Q: What does r2SCAN with semicore states give for an O atom (bonded to 1 Ga and 3 Zn at 1.89 to 2.10 Å) in amorphous InGaZnO4 cooled from the melt at 270 K/ps (no defects, quench #8) (remark: such values missed their lab check; a learned potential made the glass)?
A: The ¹⁷O QCC (C_Q) is -1.55 MHz.